HSE06 hybrid DFT gives the fluorine-nitrogen pair (F_C–N_C) in 4H-carborundum (4H polytype, charge -1, spin 1/2, on the hexagonal site of C and the quasi-cubic site of C, about C1 symmetry, nucleus: C with 4 Si at 1.85 to 1.88 Å, 1.88 Å from the atom with the most spin) an A(¹³C) principal value (smallest in magnitude) of 29.0 MHz, a ¹³C hyperfine principal value A2 (intermediate in magnitude) of 29.6 MHz, a largest-magnitude principal value of the ¹³C hyperfine tensor of 41.0 MHz and a core spin-polarisation contribution to the ¹³C Fermi contact term of -3.28 MHz. HSE06 hybrid DFT predicts that a substitutional copper impurity in cubic diamond (carbon) (charge +1, spin 1, about C3v symmetry, nucleus: C with 4 C at 1.52 to 1.55 Å, 3.92 Å from the atom with the most spin, mean of 6 alike) has an A(¹³C) principal value (smallest in magnitude) of 10.4 MHz, a ¹³C hyperfine principal value A2 (intermediate in magnitude) of 10.5 MHz, a largest-magnitude principal value of the ¹³C hyperfine tensor of 17.9 MHz and a core spin-polarisation contribution to the ¹³C Fermi contact term of -2.33 MHz.